Compound; Symmetry; Case; Functional; Remark; Result
CaV₂O₆ (calcium metavanadate); Pnma, no. 62; -; HSE06; -; calculated VBM–CBM gap 4.1 eV
HfZn₄Cd₁₁Te₁₆; I4̄2m, no. 121; -; r2SCAN+rVV10; the magnetic order is undecided; "largest site-resolved magnetic moment 0.85 μ_B; Js 0.02 T; magnitude of the spin polarisation P at the Fermi energy 83 %; energy gain of the FM state over the most stable alternative spin configuration 0.0 meV per magnetic atom"
orthorhombic copper zinc silicon selenide; -; -; PBEsol; -; enthalpy of formation -0.4 eV/atom
Pd₄GeAs; Pnma, no. 62; -; r2SCAN; -; total magnetic moment per atom 0.0 μ_B/atom
Cu₂SrO₂; I4₁/amd, no. 141; -; r2SCAN+rVV10; -; volume per atom 14 Å^3/atom
Mn₆LuGe₆; P6/mmm, no. 191; -; r2SCAN; -; "ρ_calc 8.35 g/cm3; formation energy ΔEcp relative to the most competing phases 4 meV/atom; crystal binding energy relative to isolated atoms 3.89 eV/atom; electronic DOS g(EF) 0.24 per eV per atom"
CePdAs; P63/mmc; -; r2SCAN; the magnetic order is undecided; "largest site-resolved magnetic moment 1.01 μ_B; Js 0.18 T; magnitude of the spin polarisation P at the Fermi energy 72 %; energy gain of the FM state over the most stable alternative spin configuration 0.0 meV per magnetic atom"
FeSb2Se4; C2/m; (101) surface; r2SCAN+rVV10; -; γ_surf 0.4 J m⁻²